compound; space group; case; functional; result
cubic perovskite CaNbO3; Pm-3m; -; PBEsol; "density of states within about 0.2 eV of the Fermi level 0.235 states/eV per atom; shear modulus (Hill average) 65.78 GPa; Young's modulus (Hill average) 177.2 GPa; elastic constant C11 391.2 GPa; elastic constant C12 93.10 GPa; elastic constant C44 35.27 GPa"
Mg2HgZnS4; R3m, No. 160; -; PET-OMat-S (machine-learned potential); lowest optical phonon at the zone centre (negative if imaginary) 31.69 cm⁻¹
V3FeCo4; I4/mmm; -; MACE-MPA-0 (machine-learned potential); bulk modulus 171 GPa
Ba3SrRh2O9; P-3m1; at 3 GPa; r2SCAN; "lattice constant a 5.719 Å; lattice constant c 7.989 Å; density 6.233 g/cm³; mean distance to the nearest neighbour 2.126 Å; shortest distance from Ba to its first shell of neighbours 2.491 Å; longest distance from Ba to its first shell of neighbours 2.861 Å"
matlockite-type BaFBr; P4/nmm; -; TPSS; electron effective mass 0.51 m_e
Ti3GeN2; P6_3/mmc, No. 194; (11-20) in-plane biaxial strain of -0.75%; MACE-MPA-0 (machine-learned potential); volume 11.7 Å³/atom
Sn3Pb6Si5; R3m, No. 160; -; PET-MAD-S 1.6 (machine-learned potential); volume 31.9 Å³/atom
W3VSe8; P-6m2, No. 187; (10-10) in-plane biaxial strain of +1.6%; HSE06+D3(BJ); magnetic moment 0.08 μB/atom
TaS2 (tantalum(IV) sulfide); R-3m, No. 166; uniaxial strain ε = +3.6% along [11-20]; SCAN+rVV10; density of states within about 0.2 eV of the Fermi level 0.531 states/eV per atom
RbF5; I4_1/amd, No. 141; lattice fixed to that of KF5; r2SCAN; "mean distance to the nearest neighbour 1.881 Å; mean distance from the Rb site to its 12 nearest neighbours 2.898 Å"
Ta2S5; Cmmm; -; PBEsol; bulk modulus 83 GPa
Cu9Se8; Fm-3m, No. 225; -; SevenNet-l3i5 (machine-learned potential); lowest optical phonon at the zone centre (negative if imaginary) 15.86 cm⁻¹